Rh7Pt5 (space group #12) was studied in r2SCAN meta-GGA, where its interband ε2 (0.5 eV) equals 125, its interband ε2 (0.75 eV) equals 75, its interband ε2 (1 eV) equals 57, its interband ε2 (1.25 eV) equals 46, its interband ε2 (1.5 eV) equals 39 and its interband ε2 (2 eV) equals 26.